## Mg5AuIn4 [P4/mmm]
r²SCAN results
volume-normalised absorption cross-section of a small spherical particle in water over 400–700 nm: 7.2 μm²/μm³
volume-normalised absorption cross-section of a small spherical particle in water over 700–1350 nm: 1.5 μm²/μm³

## MgRu3B4 [Cmcm]
r²SCAN results
volume-normalised absorption cross-section of a small spherical particle in water over 400–700 nm: 9.9 μm²/μm³
volume-normalised absorption cross-section of a small spherical particle in water over 700–1350 nm: 5.5 μm²/μm³

## Pb2EuS3 [P-3m1]
r2SCAN+rVV10 results
volume-normalised absorption cross-section of a small spherical particle in water over 400–700 nm: 2.6 μm²/μm³
volume-normalised absorption cross-section of a small spherical particle in water over 700–1350 nm: 2.7 μm²/μm³

## KCdIn6 [P4/mmm]
r²SCAN results
volume-normalised absorption cross-section of a small spherical particle in water over 400–700 nm: 14 μm²/μm³
volume-normalised absorption cross-section of a small spherical particle in water over 700–1350 nm: 3.2 μm²/μm³

## V13Mo3 [Amm2]
r²SCAN results
volume-normalised absorption cross-section of a small spherical particle in water over 400–700 nm: 11 μm²/μm³
volume-normalised absorption cross-section of a small spherical particle in water over 700–1350 nm: 4.7 μm²/μm³

## LaTiIr2Zn [I-4m2]
r²SCAN results
volume-normalised absorption cross-section of a small spherical particle in water over 400–700 nm: 11 μm²/μm³
volume-normalised absorption cross-section of a small spherical particle in water over 700–1350 nm: 5.0 μm²/μm³

## ScCo4Ru [F-43m]
r²SCAN results
volume-normalised absorption cross-section of a small spherical particle in water over 400–700 nm: 11 μm²/μm³
volume-normalised absorption cross-section of a small spherical particle in water over 700–1350 nm: 4.0 μm²/μm³

## MgMnCo2C [P4/mmm]
r²SCAN results
volume-normalised absorption cross-section of a small spherical particle in water over 400–700 nm: 16 μm²/μm³
volume-normalised absorption cross-section of a small spherical particle in water over 700–1350 nm: 6.1 μm²/μm³

## La2Sc2Si2C [I4/mmm]
r²SCAN results
volume-normalised absorption cross-section of a small spherical particle in water over 400–700 nm: 16 μm²/μm³
volume-normalised absorption cross-section of a small spherical particle in water over 700–1350 nm: 4.6 μm²/μm³

## HfCuAgZn [F-43m]
r²SCAN results
volume-normalised absorption cross-section of a small spherical particle in water over 400–700 nm: 19 μm²/μm³
volume-normalised absorption cross-section of a small spherical particle in water over 700–1350 nm: 5.8 μm²/μm³

## NiPSe [Pmn21]
r²SCAN results
volume-normalised absorption cross-section of a small spherical particle in water over 400–700 nm: 12 μm²/μm³
volume-normalised absorption cross-section of a small spherical particle in water over 700–1350 nm: 7.6 μm²/μm³

## HfNbNi6 [P-6m2]
r²SCAN results
volume-normalised absorption cross-section of a small spherical particle in water over 400–700 nm: 9.4 μm²/μm³
volume-normalised absorption cross-section of a small spherical particle in water over 700–1350 nm: 2.4 μm²/μm³

## Sc3RuAl3Si2 [P-62m]
r²SCAN results
volume-normalised absorption cross-section of a small spherical particle in water over 400–700 nm: 10 μm²/μm³
volume-normalised absorption cross-section of a small spherical particle in water over 700–1350 nm: 4.1 μm²/μm³

## CaRh2GaSi [P4/nmm]
r²SCAN results
volume-normalised absorption cross-section of a small spherical particle in water over 400–700 nm: 21 μm²/μm³
volume-normalised absorption cross-section of a small spherical particle in water over 700–1350 nm: 4.7 μm²/μm³

## Y2Ir2Al3 [C2/m]
r²SCAN results
volume-normalised absorption cross-section of a small spherical particle in water over 400–700 nm: 18 μm²/μm³
volume-normalised absorption cross-section of a small spherical particle in water over 700–1350 nm: 6.1 μm²/μm³

## Nd2Pd3Ge5 [Ibam]
r²SCAN results
volume-normalised absorption cross-section of a small spherical particle in water over 400–700 nm: 16 μm²/μm³
volume-normalised absorption cross-section of a small spherical particle in water over 700–1350 nm: 5.5 μm²/μm³